DFT results

[rev-vdW-DF2] monoclinic tungstic oxide (space group P2₁/c, monoclinic), +0.5% (010) biaxial strain: theoretical band gap = 1.4 eV [measured: WO3 (P21/c): band gap = 2.8 eV (n-type)]
[DFT-r2SCAN] Ba3Cd2P4 (space group C2/m): theoretical band gap = 0.0 eV
[TM] Al₂Ga₂N₂PAs (space group Cm, monoclinic): theoretical band gap = 0.0 eV
[DFT-HSE06] HfPdPtAl (space group F-43m, cubic): theoretical band gap = 0.0 eV
[RS-DDH] ZnGa2S2TeSe (space group P1), -0.8% uniaxial strain along [001]: theoretical band gap = 2.4 eV
[DFT-HSE06] CsNa₂TaSe₃S (space group Cm, monoclinic): theoretical band gap = 3.0 eV
[DFT-HSE06] LiAgNaTaTe4 (space group P222): theoretical band gap = 2.1 eV
[DFT-r2SCAN] GaAl4AsSb4 (space group Imm2): theoretical band gap = 0.9 eV
[DFT (LDA)] SnGeO₃ (space group P2₁/m, monoclinic): theoretical band gap = 1.9 eV
[DFT-r2SCAN] Cr₄ZrSe₈ (space group P-3m1, trigonal), +1.5% (0001) biaxial strain: theoretical band gap = 0.0 eV
[DFT-HSE06] AmBr₃ (americium(III) bromide) (space group P6₃/m, hexagonal) (remark: doubtful): theoretical band gap = 1.6 eV
[HISS] ordered Hf₀.₆Ti₀.₄SSe (space group Cm, monoclinic): theoretical band gap = 1.0 eV
[DFT-HSE06] Li₂NiBr₅ (space group Cm, monoclinic): theoretical band gap = 1.0 eV
[ωB97X] C₆H₁₇SbN₂O₅ (space group P-1, triclinic), keeping the C₆H₁₇AsN₂O₅ lattice: theoretical band gap = 9.1 eV
[B3LYP] Ga₂TaSbO₈ (space group Cmmm, orthorhombic), pressure: 6 GPa: theoretical band gap = 3.8 eV
[DFT-r2SCAN] AlGeTe₃ (space group P2₁/m, monoclinic), keeping the InGeTe₃ lattice: theoretical band gap = 0.0 eV